compound; symmetry; method; result
α-BaZn2As2; Pnma; DFT-r2SCAN; "theoretical density 5.99 g/cm³; formation energy with respect to competing phases -113 meV/atom; cohesive energy 2.98 eV/atom"
KInS2; I-42d; HSEsol; heat of formation -1.0 eV/atom
lead iron tantalate (Pb2FeTaO6); P4/mmm; r²SCAN+U; heat of formation -2.1 eV/atom
sodium manganese dioxide (NaMnO2); I4_1/amd; DFT-r2SCAN; "max. AM spin splitting 0.23 eV; mean altermagnetic band splitting 0.074 eV; energy of the lowest non-altermagnetic order relative to the lowest altermagnetic order 0.1 meV per magnetic atom"